Calculated properties

| compound | space group | method | result |
|---|---|---|---|
| trigonal Ti₃FeS₆ | P3̄1c, no. 163 | r²SCAN | Vzz(Fe) 10.2 ×10²¹ V/m²; EFG asymmetry (Fe) 0.57; Vzz(S) 2.30 ×10²¹ V/m²; EFG asymmetry (S) 0.49; abs(CQ) for S 3.86 MHz; max. NQR freq. (S) 2.01 MHz |
| VW3P8 | Cm | r²SCAN | Vzz(V) 3.09 ×10²¹ V/m²; EFG asymmetry (V) 0.56; abs(CQ) for V 3.89 MHz; max. NQR freq. (V) 0.806 MHz |
| tetragonal AgMg₃Ba₄ | P4/mmm, no. 123 | r²SCAN | Vzz(Ag) -2.74 ×10²¹ V/m²; EFG asymmetry (Ag) 0.00 |
| Hf15SiO32 | P1 | r²SCAN | Vzz(Si) 2.18 ×10²¹ V/m²; EFG asymmetry (Si) 0.61 |
| RbNaFe2Cl8 | C2/m | r2SCAN+U+rVV10 | Vzz(Rb) -4.17 ×10²¹ V/m²; EFG asymmetry (Rb) 0.76; abs(CQ) for Rb 13.5 MHz; max. NQR freq. (Rb) 7.36 MHz; Vzz(Na) -0.28 ×10²¹ V/m²; EFG asymmetry (Na) 0.05 |
| La2ScAlO | P4/mmm | r²SCAN | Vzz(O) -1.26 ×10²¹ V/m²; EFG asymmetry (O) 0.00; abs(CQ) for O 0.777 MHz; max. NQR freq. (O) 0.233 MHz |
| tetragonal FeKP | P4/nmm, no. 129 | r2SCAN+rVV10 | Vzz(K) -1.05 ×10²¹ V/m²; EFG asymmetry (K) 0.10; abs(CQ) for K 1.53 MHz; max. NQR freq. (K) 0.765 MHz; Vzz(Fe) 3.16 ×10²¹ V/m²; EFG asymmetry (Fe) 0.08 |
| W2CrFe3 | R-3m | r²SCAN | Vzz(Fe) -3.31 ×10²¹ V/m²; EFG asymmetry (Fe) 0.05 |
| Cs3SrIn3I8 | R-3m | r2SCAN+rVV10 | Vzz(Cs) -5.15 ×10²¹ V/m²; EFG asymmetry (Cs) 0.03; abs(CQ) for Cs 0.428 MHz; max. NQR freq. (Cs) 0.092 MHz; Vzz(Sr) 0.62 ×10²¹ V/m²; EFG asymmetry (Sr) 0.00 |
| KLu2CuS4 | Cmcm | r²SCAN | Vzz(K) 0.73 ×10²¹ V/m²; EFG asymmetry (K) 0.62; abs(CQ) for K 1.07 MHz; max. NQR freq. (K) 0.567 MHz; Vzz(Lu) 2.59 ×10²¹ V/m²; EFG asymmetry (Lu) 0.27 |
| tetragonal CuBaTe₂Se₄ | I4̄2m, no. 121 | r2SCAN+rVV10 | Vzz(Ba) -2.50 ×10²¹ V/m²; EFG asymmetry (Ba) 0.00; abs(CQ) for Ba 14.2 MHz; max. NQR freq. (Ba) 7.12 MHz; Vzz(Cu) -1.03 ×10²¹ V/m²; EFG asymmetry (Cu) 0.00 |
| monoclinic GaAuBa₂P | P2₁/m, no. 11 | r2SCAN+rVV10 | Vzz(Ga) 8.03 ×10²¹ V/m²; EFG asymmetry (Ga) 0.23; abs(CQ) for Ga 33.2 MHz; max. NQR freq. (Ga) 16.7 MHz; Vzz(P) 4.11 ×10²¹ V/m²; EFG asymmetry (P) 0.04 |